Within r2SCAN + SOC, p-type conduction in barium yttrium silver selenide (BaYAgSe<sub>3</sub>) (Cmcm, #63) is found to have a highest power factor over relaxation time (300 K) of 4.7 ×10¹⁰ W/(m K² s), a highest power factor over relaxation time (600 K) of 14 ×10¹⁰ W/(m K² s) and a highest power factor over relaxation time (900 K) of 24 ×10¹⁰ W/(m K² s).
Within r²SCAN, SnLaSbO6 (P312, No. 149) is found to have a rms displacement at 298 K (La, c) of 0.066 Å, a rms displacement at 298 K (La, perpendicular to c) of 0.083 Å, a rms displacement at 298 K (Sn, c) of 0.076 Å, a rms displacement at 298 K (Sn, perpendicular to c) of 0.060 Å, a rms displacement at 298 K (Sb, c) of 0.071 Å and a rms displacement at 298 K (Sb, perpendicular to c) of 0.058 Å.
Hg<sub>2</sub>SnSiP<sub>4</sub> (I-4, #82) was studied in r²SCAN, where its strongest Raman line equals 302 cm-1, its strongest Raman line percent of area equals 32, its strongest Raman line efficiency equals 7000 ×10⁻⁹ per cm per sr, its total Raman efficiency equals 22000 ×10⁻⁹ per cm per sr and its mean electronic permittivity equals 13.20.
Within r²SCAN, Ba3HfZr2O9 (P-3m1) (at 600 K) is found to have a lattice thermal conductivity (a) of 2.6 W/(m K), a lattice thermal conductivity (b) of 2.6 W/(m K) and a lattice thermal conductivity (c) of 2.3 W/(m K).
Within r2SCAN+rVV10 and r2SCAN, CdGaSbSe (R3m) is found to have a mean longitudinal polar phonon of 25 meV.
Within r2SCAN and r2SCAN+rVV10, magnesium cadmium telluride (Mg<sub>2</sub>CdTe<sub>3</sub>) (Cc, #9) is found to have a largest Pockels coefficient of 3.65 pm/V, a largest n3r of 49.1 pm/V and a largest n3r over the permittivity along the field of 6.03 pm/V.
Within r²SCAN, GaAl<sub>2</sub>(PO<sub>4</sub>)<sub>3</sub> (C2, #5) is found to have a largest longitudinal e of 0.21 C/m², a largest longitudinal d of 4.1 pC/N, a largest shear d of 8.3 pC/N, a size of hydrostatic d of 0.0 pC/N, a largest longitudinal g of 90.4 mV m/N and a largest thickness coupling k2 of 1.5 %.
calcium aluminum telluride (CaAl<sub>2</sub>Te<sub>4</sub>) (P4/nbm, #125) was studied in r2SCAN+rVV10, where its rms displacement at 298 K (Ca, c) equals 0.163 Å, its rms displacement at 298 K (Ca, perpendicular to c) equals 0.140 Å, its rms displacement at 298 K (Al, c) equals 0.094 Å, its rms displacement at 298 K (Al, perpendicular to c) equals 0.121 Å, its rms displacement at 298 K (Te, c) equals 0.104 Å and its rms displacement at 298 K (Te, perpendicular to c) equals 0.118 Å.
calcium copper hafnium sulfide (Ca<sub>2</sub>Cu<sub>2</sub>HfS<sub>5</sub>) (C2/m, #12) (temperature: 300 K) was studied in r²SCAN, where its median speed (heat carriers along the best direction) equals 1.8 km/s and its median lifetime (heat carriers along the best direction) equals 4.4 ps.
Within r²SCAN, ferroelastic K<sub>3</sub>Na(SeO<sub>4</sub>)<sub>2</sub> is found to have an electronic permittivity of 2.42, an ionic permittivity of 4.18, a refractive index of 1.56, a birefringence of 0.014, a reflectance below the gap of 0.047 and an electronic polarisability of 17.0 Å³ per formula unit.
Within r²SCAN, zirconium aluminum carbide (Zr<sub>5</sub>Al<sub>3</sub>C) (P6<sub>3</sub>/mcm, #193) is found to have a phonon energy below which half of the resistivity at 77 K lies of 4.7 meV.
Within HSE06 + SOC, La<sub>2</sub>Te<sub>2</sub>S (Cmc2<sub>1</sub>, #36) is found to have a undoped conductivity over relaxation time (900 K) of 0.00020 ×10¹⁸ per Ω m s.
Within HSE06 + SOC, p-type conduction in barium strontium tungsten oxide (Ba<sub>2</sub>SrWO<sub>6</sub>) (R-3, #148) is found to have a Seebeck coefficient at 900 K (doping 1e+18 per cm³) of 880 μV/K, a Seebeck coefficient at 900 K (doping 1e+19 per cm³) of 682 μV/K, a Seebeck coefficient at 900 K (doping 1e+20 per cm³) of 484 μV/K and a Seebeck coefficient at 900 K (doping 1e+21 per cm³) of 285 μV/K.
Al<sub>4</sub>SbAs<sub>3</sub> (P-43m, #215) was studied in r²SCAN, where its band gap's slope at 300 K (by thermal expansion) equals 0.01 meV/K, its band gap's zero point shift (by thermal expansion) equals 3 meV and its band gap's shift at 300 K (by thermal expansion) equals 4 meV.
Within r²SCAN, Al<sub>4</sub>CON<sub>2</sub> (I-42m, #121) is found to have a calculated band gap of 2.48 eV.
strontium calcium telluride (Sr<sub>3</sub>Ca<sub>5</sub>Te<sub>8</sub>) (R-3m, #166) (temperature: 300 K) was studied in r2SCAN+rVV10, where its lattice thermal conductivity within one 100 nm grain (a) equals 3.7 W/(m K), its lattice thermal conductivity within one 100 nm grain (b) equals 3.7 W/(m K) and its lattice thermal conductivity within one 100 nm grain (c) equals 3.8 W/(m K).
Within r2SCAN + SOC, p-type conduction in Cu<sub>2</sub>CdSnSe<sub>2</sub>S<sub>2</sub> (C2, #5) (remark: The undoped crystal's own electrons and holes change the coefficient by 10 μV/K or more up to 10¹⁹ per cm³ at 300 K, up to 10²⁰ at 600 K and up to 10²⁰ at 900 K, and the second set's often at heavier doping and lower temperature too. Those values, of which some even have their sign reversed, hang on the gap, and on giving electrons and holes the same relaxation time. r2SCAN usually makes a gap too narrow. HSE06 gives these bands a gap of 0.83 eV) is found to have a Seebeck coefficient at 900 K (doping 1e+18 per cm³) of -58 μV/K, a Seebeck coefficient at 900 K (doping 1e+19 per cm³) of -9 μV/K, a Seebeck coefficient at 900 K (doping 1e+20 per cm³) of 264 μV/K and a Seebeck coefficient at 900 K (doping 1e+21 per cm³) of 164 μV/K.
Within r²SCAN, calciotantite (CaTa<sub>4</sub>O<sub>11</sub>) is found to have a thermal pressure at 300 K (a) of 3.0 MPa/K, a thermal pressure at 300 K (b) of 3.0 MPa/K and a thermal pressure at 300 K (c) of 1.0 MPa/K.
magnesium indium vanadium fluoride (MgIn<sub>2</sub>VF<sub>6</sub>) (Fm-3m, #225) was studied in r2SCAN+U, where its mean phonon frequency (Mg) equals 322 cm-1, its mean phonon frequency (In) equals 59 cm-1, its mean phonon frequency (V) equals 245 cm-1 and its mean phonon frequency (F) equals 230 cm-1.
Within r2SCAN + SOC, n-type carriers in antifluorite Rb<sub>2</sub>S (Fm-3m, #225) is found to have a Seebeck coefficient at 900 K (doping 1e+18 per cm³) of -506 μV/K, a Seebeck coefficient at 900 K (doping 1e+19 per cm³) of -310 μV/K and a Seebeck coefficient at 900 K (doping 1e+20 per cm³) of -134 μV/K.
Within r²SCAN, LaBiO<sub>2</sub>Se (P2<sub>1</sub>/m, #11) (temperature: 600 K) is found to have a frequency below which heat is carried in 100 nm grains (50%) of 50 cm-1 and a frequency below which heat is carried in 100 nm grains (90%) of 332 cm-1.
strontium bismuth cobalt oxide (Sr<sub>2</sub>BiCoO<sub>6</sub>) (I4/m, #87) was studied in HSE, where its electronic permittivity equals 5.45, its refractive index equals 2.33, its birefringence equals 0.187, its reflectance below the gap equals 0.160 and its electronic polarisability equals 18.8 Å³ per formula unit.
beryllium cadmium tin arsenide (BeCdSn<sub>2</sub>As<sub>4</sub>) (I-4, #82) (temperature: 600 K) was studied in r2SCAN+rVV10, where its frequency below which heat is carried (50%) equals 37 cm-1 and its frequency below which heat is carried (90%) equals 87 cm-1.
Within r2SCAN + SOC, electrons in defect chalcopyrite CdAl2Se4 (I-4) is found to have a Seebeck coefficient at 600 K (doping 1e+18 per cm³) of -393 μV/K, a Seebeck coefficient at 600 K (doping 1e+19 per cm³) of -204 μV/K and a Seebeck coefficient at 600 K (doping 1e+20 per cm³) of -68 μV/K.